Simulation summary

Task: estimate the r²SCAN result for ScGaSi [C2/m].
Answer: electrons per atom (filled shells, Si 3p) 2.9 and band centre from the Fermi level (filled shells, Si 3p) -4.17 eV

Task: estimate the r²SCAN+U result for LuTiO3 [Cc].
Answer: electrons per atom (filled shells, Lu 5d) 1.2, band centre from the valence band top (filled shells, Lu 5d) -5.66 eV, electrons per atom (filled shells, Lu 4f) 14, band centre from the valence band top (filled shells, Lu 4f) -4.40 eV, electrons per atom (filled shells, Ti 3d) 2.1 and band centre from the valence band top (filled shells, Ti 3d) -4.03 eV

Task: estimate the r²SCAN+rVV10 result for InGeTe [R-3m].
Answer: electrons per atom (filled shells, In 5s) 1.1, band centre from the Fermi level (filled shells, In 5s) -6.18 eV, electrons per atom (filled shells, In 5p) 1.8, electrons per atom (filled shells, Ge 4s) 1.3, band centre from the Fermi level (filled shells, Ge 4s) -9.03 eV and electrons per atom (filled shells, Ge 4p) 2.7

Q: What does r²SCAN give for MgZnO2 [R-3m]?
A: The electrons per atom (filled shells, Zn 3d) is 9.8, the band centre from the valence band top (filled shells, Zn 3d) is -6.18 eV, the electrons per atom (filled shells, O 2p) is 5.4 and the band centre from the valence band top (filled shells, O 2p) is -1.99 eV.

Task: estimate the r²SCAN result for Hf4FeNiP2 [Pm].
Answer: electrons per atom (filled shells, Hf 5d) 3.2, band centre from the Fermi level (filled shells, Hf 5d) -2.42 eV, electrons per atom (filled shells, Fe 3d) 6.8, band centre from the Fermi level (filled shells, Fe 3d) -2.28 eV, electrons per atom (filled shells, Ni 3d) 8.7 and band centre from the Fermi level (filled shells, Ni 3d) -2.52 eV

Q: What does r²SCAN+U give for K2SrPuF8 [I-4m2]?
A: The electrons per atom (filled shells, F 2p) is 5.6 and the band centre from the valence band top (filled shells, F 2p) is -2.35 eV.

Task: estimate the r²SCAN+U result for CsIn2NpBr6 [R3].
Answer: electrons per atom (filled shells, Cs 5p) 6.0, band centre from the valence band top (filled shells, Cs 5p) -8.08 eV, electrons per atom (filled shells, In 5s) 1.9, band centre from the valence band top (filled shells, In 5s) -2.61 eV, electrons per atom (filled shells, In 5p) 0.8 and electrons per atom (filled shells, Np 6d) 1.7

Task: estimate the r²SCAN result for Yb2O2(CN2) [P-3m1].
Answer: electrons per atom (filled shells, Yb 5d) 1.2, band centre from the valence band top (filled shells, Yb 5d) -3.57 eV, electrons per atom (filled shells, Yb 4f) 13, band centre from the valence band top (filled shells, Yb 4f) -1.78 eV, electrons per atom (filled shells, C 2p) 1.9 and band centre from the valence band top (filled shells, C 2p) -5.03 eV